Rh2O3 (R-3c) by r²SCAN → optical dielectric constant calculated with r2SCAN 14.19
Ni5O8 (No. 12) by r2SCAN+U → maximum local magnetic moment 1.62 μ_B, volume magnetization μ_0M 0.00 T, energy by which FM order is favored over the best competing order -14.2 meV per magnetic atom
InSbSe (No. 6) by HSE → calculated lowest direct bandgap 1.61 eV
RbScO2 (No. 194) by NEVPT2 → E(⁴T_2) of Cr³⁺ 1.827 eV, Cr³⁺ ⁴T1(F) band energy 2.80 eV
CuCd2InSe4 (No. 121) by r²SCAN → optical dielectric constant calculated with r2SCAN 9.25
Ca3UO6 (No. 148) by r²SCAN → net magnetic moment μ 0.00 μ_B/atom
K4BaI6 (Cmcm), (130) surface by r2SCAN+rVV10 → IP 5.63 eV
Rh2Te3 (No. 167) by r²SCAN → density 8.43 g/cm³, E_compound − E_competing phases 11 meV/atom, cohesive energy per atom 3.97 eV per atom, Fermi-level density of states 0.30 per eV per atom